DFT (r2SCAN) gives a Zn atom (bonded to 4 O; 3.02 Å from the defect) at an O vacancy (charge 0; the missing O was bonded to 1 In and 3 Zn; nearest metals Zn at 1.6 Å, In at 1.6 Å, Zn at 2.3 Å, Zn at 3.0 Å and Zn at 3.1 Å) in InGaZnO₄ (amorphous, low density, 4.75 g/cm³) (remark: not checked against measurements; a learned potential made the glass; includes a lasting rearrangement of the glass; with the core hole its sign may differ) an initial-state zinc 1s core-electron binding energy minus its mean value in the film without defects of 0.32 eV and a Zn 1s BE shift (initial state only, same atom, defective minus pristine) of -0.31 eV.